Calculated properties

[Ni(C4H5NO4)(H2O)3] in water, octahedral, triplet, ligand bound by 1 amine N and 2 carboxyl O; ligand, in any protonation state: L-aspartate; ωB97M-V/SMD//B3LYP-D4 with no outer waters; IAO net charge q(Ni): 1.36 e; intrinsic atomic orbital charge on the L-aspartate ligand: -1.61 e; average intrinsic atomic orbital (IAO) charge per coordinated water molecule: 0.08 e; maximum hydrogen IAO charge: 0.431 e; N_α − N_β on Ni: 1.75
adsorbed NbCl5 on bare Co(0001), intact molecule, surface coverage 1.19 nm^-2; vdW-DF2; d_min(Nb_ads-Co_surf): 2.51 Å
Al(CH3)2Cl on the (110) surface of molybdenum; rev-vdW-DF2 (remark: some starts fell apart, so it may be short-lived); ΔZPE of adsorption: -0.01 eV; net charge of the adsorbed species by Bader analysis: -0.31 e; work function change upon adsorption at one adsorbate per 1.12 nm²: -0.47 eV; highest adsorbate normal-mode frequency (harmonic approximation): 3009 1/cm
substitutional chlorine impurity (Cl_O) in an amorphous oxide of In and Zn in the atomic ratio 1:2, O site originally coordinated by two Zn (1.95, 2.03 Å) and two In (2.12, 2.51 Å), Fermi level at the CBM, relative to ½Cl2 and ½O2; DFT-HSE06 (remark: a learned potential made the glass; not checked against measurements; one site in one model); charged-state formation energy (q = +1): 0.72 eV
adsorbate-free (111) surface of CoSi2 with Si/Co/Si as its top three atomic layers, surface Co atom (bonded to H and 7 Si; 0.6 Å below the adsorbate-free surface's top heavy atom) beside reacted SiH2(NEt2)2 (split into C8H21N2Si (on Co and Si) and H (on Co)), 0.91 nm⁻² coverage; PBEsol ΔSCF on r2SCAN+rVV10 geometries (remark: its lab check passed, but had no case like this; its calibration, in a metal, may not carry over; other products may be lower); binding energy of the Co 2p3/2 photoemission line (zero at the Fermi level, calibrated using one measured line): 778.60 eV
β-Ga2O3 (space group C2/m), N on O's site, on the O site with 3 Ga neighbours at a mean 1.91 Å, net spin 1 μB at charge +2 and 0 μB at charge +1, in a metastable form at charge +1; DD-r2SCAN (remark: such barriers missed their lab check, and real ones can be far lower); classical thermal barrier for electron capture from the 1D configuration-coordinate model, starting charge state +2: 0.21 eV; ΔE_b for e⁻ capture (Marcus), initial charge state +2: 0.08 eV
initially unpassivated iridium (111) surface with iodine adsorbed to an areal density of 11.8 atoms/nm², in-plane supercell area: 0.76 nm2; r2SCAN+rVV10 (remark: a rebuilt layer, which a real surface needn't reach; from a provisional projection); mean ICOHP per I–Ir bond, added I with 1 Ir neighbours: -2.42 eV; mean I-Ir bond order (ICOBI) for added I bonded to 1 Ir: 0.54
initially bare monoclinic HfO2(-111), after adsorbing 10.7 HF per nm², 1.31 nm² cell; HSE06//r2SCAN+rVV10 (remark: a rebuilt layer, which a real surface needn't reach); valence-band maximum (VBM) of the upper half-slab on the absolute vacuum scale: -8.61 eV; E_CBM − E_vac for the slab's top half: -2.57 eV
non-crystalline InGaZnO4, O atom (bonded to 2 In and 1 Zn; 3.65 Å from the defect) at an O vacancy (charge +2; the missing O was bonded to 2 In and 1 Zn; nearest metals Zn at 2.1 Å, In at 2.2 Å, In at 2.4 Å, Ga at 3.1 Å and Ga at 3.4 Å); LAK on r2SCAN geometries (remark: such values missed their lab check; a learned potential made the glass); ¹⁷O quadrupolar coupling constant C_Q: 3.69 MHz
amorphous In-Ga-Zn oxide (In:Ga:Zn = 1:4:1), O atom (neighbours Ga at 1.86 Å (which has 4 O), Ga at 1.88 Å (4 O), Zn at 1.99 Å (3 O); 2.93 Å from the defect) at an O vacancy holding one H (charge +1; as H on metal; the missing O was bonded to 1 In and 2 Ga; nearest metals Zn at 2.0 Å, In at 2.3 Å, Ga at 2.7 Å, Ga at 3.1 Å and Ga at 3.4 Å); r2SCAN ΔSCF (remark: not checked against measurements; a learned potential made the glass; includes a lasting rearrangement of the glass; without the cell's charged background, about 0.2 eV higher per unit of positive charge); O 1s core-level shift (CLS) from the mean O binding energy in the pristine film: 0.35 eV
gaseous CoCl2(OH2), name: aquadichlorocobalt; CCSD(T)//ωB97X-D3(BJ) (remark: not checked against measurements); vertical IP: 9.95 eV; ionization energy (adiabatic): 9.40 eV; EA (vertical): 1.54 eV; AEA (anion consists of loosely bound fragments): 2.10 eV; VDE of the anion (dissociated into weakly bound fragments): 3.09 eV
the aqueous cleavage of the Ti-O bond of TiF3-OTi(OH)3 (a cluster model of TiO2) by HF, 3 further explicit waters, etchant at 1 mol/L, a path on which the metal first binds the new group; r2SCAN-D4/SMD//B3LYP-D4 (remark: this method missed its lab check; the change with temperature is unreliable; rough, as its top isn't a saddle; the metal has fewer neighbors than in many solids, so may react far more easily than its film; the metal may hold too few waters; ωB97M-V's barriers on metals are below measured ones; forms with a further bridge, which can be much lower, were left out); lg(k/s⁻¹) per bond from Eyring theory at 80 °C and c(etchant) = 1 mol/L: 4.7